ordered Si$_{2.5}$Ge$_{1.5}$C (Cm)
functional: DFT (PBEsol)
near-Fermi-level density of states (DOS, window half-width ≈ 0.2 eV): 0.095 states/eV per atom

TaCr2Mn (F-43m), +2.4% biaxial strain in the (111) plane
functional: AM05
near-Fermi-level density of states (DOS, window half-width ≈ 0.2 eV): 0.702 states/eV per atom
mean magnitude of the group velocity on the Fermi surface: 2.286 10⁵ m/s
total energy per atom referenced to zero strain: 14.52 meV atom⁻¹
mean in-plane stress σ$_{∥}$ (positive = tensile): 7.792 GPa

InGa$_{3}$PBi$_{3}$ (Pmm2), cell parameters taken from InGa$_{3}$PSb$_{3}$
functional: DFT-LDA
near-Fermi-level density of states (DOS, window half-width ≈ 0.2 eV): 0.120 states/eV per atom

Zr$_{3}$C$_{2}$ (P$\bar{3}$m1), (11$\bar{2}$0)-plane biaxial strain: -1.5%
functional: r2SCAN meta-GGA
near-Fermi-level density of states (DOS, window half-width ≈ 0.2 eV): 0.483 states/eV per atom
total energy per atom referenced to zero strain: 6.906 meV atom⁻¹
mean in-plane stress σ$_{∥}$ (positive = tensile): -4.821 GPa